Formula & System & Method & Remark & Result \\
\hline
stack of α-In2Se3-type In2S3 (fourfold side up), α-In2Se3-type In2S3 (fourfold side down) and α-In2Se3-type In2S3 (fourfold side down) (bottom to top) in AcBbA BcCaB CaAbC stacking & sites lettered from the bottom, anions in capitals & rev-vdW-DF2 & not checked against measurements; rough, as the gap is nearly or fully closed; a negative gap means that bands overlap & calculated band gap -0.05 eV \\
vacancy-compensated Li-doped ZrO$_{2}$ in the antipolar Pbca structure, 6.25% Li on cation sites, 4.69% V_O on O sites & stress-free, one quasi-random Zr30Li2O61 cell & HSE06 on r2SCAN+rVV10 geometries & not checked against measurements & calculated band gap (counting any defect levels) 5.28 eV \\
rutile TiO$_{2}$ & (110) film at 0% biaxial strain, space group P42/mnm & DD-PBE0 on r2SCAN+rVV10 geometries & not checked against measurements & calculated band gap 3.00 eV \\
wz-AlN:Zn,Hf with 8.33% Zn and 8.33% Hf as percentages of all cation sites & (0001) film at +3% biaxial strain, one quasi-random Al40Zn4Hf4N48 cell & r2SCAN+rVV10 & the same calculation in HSE06 missed its lab check & calculated band gap (counting any defect levels) 2.86 eV \\
wz-GaN:Li,Nb with 12.5% Li and 12.5% Nb as percentages of all cation sites & stress-free, one quasi-random Ga36Li6Nb6N48 cell & GGA-PBEsol & the same calculation in HSE06 missed its lab check & calculated band gap (counting any defect levels) 0.23 eV \\
wurtzite Al$_{0.67}$Sc$_{0.33}$N with germanium substituted on 6.25% of cation sites and a compensating cation-vacancy concentration of 2.08% of cation sites & stress-free, one quasi-random Al28Sc16Ge3N48 cell, uniform polarization reversal through the layered hexagonal structure & HSE06 on r2SCAN+rVV10 geometries & - & calculated band gap (at the transition state) 3.23 eV \\
tetragonal (P42/nmc) HfO2 with Ce on 12.5% of the cation sites & clamped to the polar phase's (111) plane at 0% biaxial strain, in its own lowest orientation, one quasi-random Hf28Ce4O64 cell & r²SCAN & not checked against measurements; the tetragonal cell is distorted, and is tetragonal only on average & calculated band gap (counting any defect levels) 2.24 eV \\
monoclinic (P21/c) Hf0.5Zr0.5O2 & clamped to the polar phase's (101) plane at -2% biaxial strain, in its own lowest orientation, one quasi-random Hf16Zr16O64 cell & HSE06 on r2SCAN+rVV10 geometries & not checked against measurements; the monoclinic phase is strongly distorted & calculated band gap 6.00 eV \\